Ba₃RhSe₅ (P6₃/mcm, No. 193) by r2SCAN -> Se p contribution to the DOS at the Fermi level 89 %
Rb2TiNbSe6 (Cm) by r²SCAN+rVV10 -> Se p contribution to the DOS at the Fermi level 92 %
CoSn₃Se₈ (P3̄m1, No. 164) by r²SCAN+rVV10 -> Se p contribution to the DOS at the Fermi level 85 %
Co2PdTa4Se12 (C2/m) by r²SCAN+rVV10 -> Se p contribution to the DOS at the Fermi level 35 %
CoPt₃Se₈ (P3̄m1, No. 164) by r²SCAN+rVV10 -> Se p contribution to the DOS at the Fermi level 74 %
HgPt2Se3 (P-3m1) by r2SCAN -> Se p contribution to the DOS at the Fermi level 41 %
Cs₂Cu₃Zn₃Se₆ (R32, No. 155) by r²SCAN+rVV10 -> Se p contribution to the DOS at the Fermi level 61 %
RhZr₂Se₆ (P3̄1m, No. 162) by r2SCAN -> Se p contribution to the DOS at the Fermi level 69 %
KNiSe₂ (R3̄m, No. 166) by r²SCAN+rVV10 -> Se p contribution to the DOS at the Fermi level 69 %